{"compound": "ordered Sn₀.₅Si₀.₅O₂", "space_group": "I4₁md", "system": "lattice fixed to that of GeSiO₄", "method": "r2SCAN", "calculated minimum vertical band gap [eV]": 5.173}